At the rev-vdW-DF2 level, the conversion of surface-bound HCHO to surface-bound HCO and one H adatom on Ir(111) with acac preadsorbed at an areal density of 3.1 nm⁻² (1.61 nm² cell, acac: acetylacetonate) (remark: not checked against measurements; the layer rearranges into a higher form than its reference, and a lower one may exist; the layer rearranges into a lower form than its reference; the layer has a lower arrangement that the search missed; the search may have missed a lower arrangement of the layer) shows a ΔE_rxn (species adsorbed separately) of -0.37 eV.

According to r2SCAN+rVV10//rev-vdW-DF2, the dissociation of adsorbed cyclo[CH(SiCl2)CHCHCHCH] into adsorbed Cp and SiCl2 on the Si-terminated HfSi(210) surface (lattice parameters b < c < a) (remark: not checked against measurements) has a ΔE_rxn (species adsorbed separately) of -0.35 eV.

At the RPBE//rev-vdW-DF2 level, the reaction Al(N(CH3)2)2(Me-amd)* → Al(N(CH3)2)2* + Me-amd* on Al/Cu-terminated η2-CuAl(001) (axes b < c < a) (Me-amd: N,N'-dimethylacetamidinate) (remark: this method puts whole depositions too far uphill) shows a ΔE_rxn (species adsorbed separately) of -0.73 eV.

According to rev-vdW-DF2, the reaction Si3H8* → SiH3SiHSiH3* + H* on Co/Si-terminated CoSi(100) precovered with 1.3 iPr-amd per nm² (1.56 nm² cell, iPr-amd: N,N'-diisopropylacetamidinate) (remark: not checked against measurements; an adsorbate has partly split; an adsorbed state may be short-lived; it may split as it lands) has a ΔE_rxn (species adsorbed separately) of 0.15 eV.

According to RPBE//rev-vdW-DF2, the reaction HfNF2* → HfNF* + F* on Hf/N-terminated HfN(100) (remark: this method puts whole depositions too far uphill) has a ΔE_rxn (species adsorbed separately) of 0.17 eV.

According to RPBE//rev-vdW-DF2, the fragmentation of surface-bound Rh(cyclo[C(CHCH3)CHCHCHCH])(cod) into Rh(cod) and cyclo[C(CHCH3)CHCHCHCH] adsorbates on rhodium (211) (cod: 1,5-cyclooctadiene) (remark: this method puts whole depositions too far uphill; a bond is so stretched that an adsorbate may be little more than its pieces; an adsorbate's ring lies on the surface, and has nearly left its metal) has a ΔE_rxn (species adsorbed separately) of -1.24 eV.

According to RPBE//rev-vdW-DF2, the surface reaction OC(O)CHC(O)O(ads) + O(ads) → OC(O)CC(O)O(ads) + OH(ads) on Pt(111) (remark: not checked against measurements) has a ΔE_rxn (species adsorbed separately) of -0.14 eV.

At the optB88-vdW//rev-vdW-DF2 level, cleavage of AlBrCl* into AlBr* + Cl* on a D0₂₃ ZrAl3(110) slab terminated by Al (remark: this method puts whole depositions too far uphill) shows a ΔE_rxn (species adsorbed separately) of 0.12 eV.

According to r2SCAN+rVV10//rev-vdW-DF2, the reaction Ni(tmeda)Cl2* → NiCl2* + tmeda* on Al-terminated NiAl(100) (tmeda: tetramethylethylenediamine) (remark: this method puts whole depositions too far uphill; may be bound too weakly, as this method favours another spin) has a ΔE_rxn (species adsorbed separately) of 0.08 eV.

At the optB88-vdW//rev-vdW-DF2 level, the reaction SiBr2N(CH3)2* → SiBrN(CH3)2* + Br* on Si-terminated C49-TiSi2(021) (axes a < c < b) (remark: not checked against measurements) shows a ΔE_rxn (species adsorbed separately) of -0.68 eV.

At the r2SCAN+rVV10//rev-vdW-DF2 level, the elementary step CH3CH(CH3)OH* + * → CH3CH(CH3)O* + H* on Co(0001) (remark: not checked against measurements) shows a ΔE_rxn (species adsorbed separately) of -1.15 eV.

According to rev-vdW-DF2, the reaction SiH2I2* → SiH2I* + I* on Ni/Si-terminated NiSi(111) with 1.9 dmap (1-dimethylamino-2-propoxide) per nm² preadsorbed (1.54 nm² cell, dmap: 1-dimethylamino-2-propoxide) (remark: not checked against measurements; the layer has a lower arrangement that the search missed) has a ΔE_rxn (species adsorbed separately) of -1.45 eV.

At the rev-vdW-DF2//r2SCAN+rVV10 level, the reaction I* + H* → HI(g) (recombinative desorption) at two top atoms that face each other across a trough (Si-I and Si-H) on Si(110) with H termination away from the reaction site (1.25 nm² slab cell) (remark: not checked against measurements) shows an E_rxn to fully separated products of 3.11 eV.

According to rev-vdW-DF2, the reaction SiClF3* → SiClF2* + F* on Si-terminated ZrSi2(021) (axes c < a < b) (remark: not checked against measurements) has a ΔE_rxn (species adsorbed separately) of -0.89 eV.

At the r2SCAN+rVV10//rev-vdW-DF2 level, the reaction Si2H6* → 2 SiH3* on Si-terminated IrSi(011) (axes b < a < c) precovered with 5.1 F per nm² (simulation cell of 1.57 nm² in the surface plane) (remark: not checked against measurements; an adsorbed state may be short-lived; it may split as it lands) shows a ΔE_rxn (species adsorbed separately) of -2.94 eV.

At the HSE06-D3(BJ)//r2SCAN+rVV10 level, the etch step (*GeH)(*Si)2SiH + H(g) → (*Si)2SiH2 + *GeH• (H• breaking the Si-Ge dimer bond, from the Si side) on Si0.5Ge0.5(100)-(2×1), with one H on each dimer atom (at a site with one Si that starts bonded to H at 1.49, Si at 2.35, Si at 2.36 and Ge at 2.46 Å, whose 2.46 Å bond breaks, 1.22 nm² cell) (remark: not checked against measurements; one random arrangement of the alloy) shows an energy of the product state with respect to the non-interacting reactants of -1.42 eV.

According to rev-vdW-DF2, Ta(CH3)2(NH2)Cl2* → Ta(CH3)(NH2)Cl2* + CH3* on the N-terminated ε-TaN(10-11) surface (remark: this method puts whole depositions too far uphill; a bond is so stretched that an adsorbate may be little more than its pieces) has a ΔE_rxn (species adsorbed separately) of -0.77 eV.

At the PBE0-D3(BJ) on r2SCAN+rVV10 geometries level, the reaction Ge-O + HCl → Ge-Cl + H-O of one molecule with one Ge-O bond in a-GeO2 (site-averaged over 3 representative bonds) (remark: the same calculation in r2SCAN+rVV10 missed its lab check on reaction energies; a learned potential made the glass; at some sites the attacked bond doesn't fully break) shows a ΔEr with respect to the isolated gas molecule and the empty glass host (exothermic if < 0) of 0.52 eV.

According to r2SCAN+rVV10//rev-vdW-DF2, the reaction Al(CH3CH(CH2)CH3)Cl* → AlCl* + CH3CH(CH2)CH3* on Al/Cu-terminated θ-CuAl2(101) (remark: this method puts whole depositions too far uphill) has a ΔE_rxn (species adsorbed separately) of -0.04 eV.

At the optB88-vdW//rev-vdW-DF2 level, the reaction SiI3CH3* → CH3* + SiI3* on Si-terminated Mo5Si3(110) (remark: not checked against measurements) shows a ΔE_rxn (species adsorbed separately) of -0.92 eV.

At the RPBE//rev-vdW-DF2 level, the reaction Mo(N(CH3)2)4(NH)* + H* → Mo(N(CH3)2)3(NH)* + HN(CH3)2* on Mo/N-terminated β-Mo2N(001) (remark: this method puts whole depositions too far uphill) shows a ΔE_rxn (species adsorbed separately) of -1.49 eV.

At the optB88-vdW//rev-vdW-DF2 level, the reaction Ni(CH2CHCH)* → Ni* + CH2CHCH* on Ni-terminated δ-Ni2Si(100) (axes b < a < c) precovered with 8.6 SiCl per nm² (simulation cell of 1.05 nm² in the surface plane) (remark: this method puts whole depositions too far uphill; the layer rearranges into a higher form than its reference, and a lower one may exist; the layer rearranges into a lower form than its reference; the surface itself rearranges; the layer has a lower arrangement that the search missed) shows a ΔE_rxn (species adsorbed separately) of 1.79 eV.

At the rev-vdW-DF2 level, HCOOH* → CHOH* + O* on Ru(0001) precovered with 1.3 dmpd nm⁻² (1.59 nm² cell, dmpd: 2,4-dimethylpentadienyl) (remark: not checked against measurements; an adsorbed state may be short-lived) shows a ΔE_rxn (species adsorbed separately) of -0.46 eV.

At the optB88-vdW//rev-vdW-DF2 level, the surface reaction Ru(CH3C(CH2)CH3)Cl3(ads) → RuCl3(ads) + CH3C(CH2)CH3(ads) on RuAl(110) with mixed Al/Ru termination (remark: this method puts whole depositions too far uphill) shows a ΔE_rxn (species adsorbed separately) of 0.19 eV.